{"compound": "InGaZnO4 with an amorphous structure", "system": "In atom (bonded to 6 O; 2.90 Å from the defect) at interstitial H (charge -1; as a hydroxyl; nearest metals Zn at 2.4 Å, Ga at 2.7 Å, In at 2.8 Å, In at 2.9 Å and Zn at 3.3 Å)", "method": "HSE06 on r2SCAN geometries", "remark": "such values missed their lab check, which had only other elements; a learned potential made the glass; metals trap two of the electrons, and in HSE06 such forms are almost never as stable as charge +1; includes a lasting rearrangement of the glass", "QCC C_Q for In-115 [MHz]": 232}
{"compound": "(101) surface of α-cristobalite SiO2 with 4.9 Q³ silanols per nm²", "system": "reaction O-AlMe2* + OH → O-AlMe(CH2)* + H2O (hydrogen abstraction by a radical; following O-H* + AlMe3 → O-AlMe2* + CH4; the grafted Al is bonded to one O and one OH of the surface), lateral cell size 1.63 nm²", "method": "HSE06-D3(BJ)//r2SCAN+rVV10", "remark": "not checked against measurements; no saddle was found", "maximum rise in energy from any state to a later one on the full reaction and desorption profile [eV]": 0.17}
{"compound": "c-silicon", "system": "interstitial beryllium atom, total magnetization (μB): 1 for q = +1, 0 for q = 0, metastable minimum for q = 0", "method": "DD-r2SCAN", "charge-state transition level (+1/0) referenced to the VBM [eV]": 0.92, "charge-state transition level (+1/0) under the CBM [eV]": 0.23}
{"compound": "bare Ru(0001)", "system": "band of the up-and-down vibration of H bonded to three Ru (mixed with the rock of CH3 bonded to O; one mode per cell) at the reacting site before the step OMe* + H* → MeOH (earlier: MeOH dissociates at a bond to H), 1.0 nm² cell", "method": "r2SCAN+rVV10", "remark": "such values missed their lab check in r2SCAN+rVV10", "wave number (harmonic) [cm^-1]": 1159}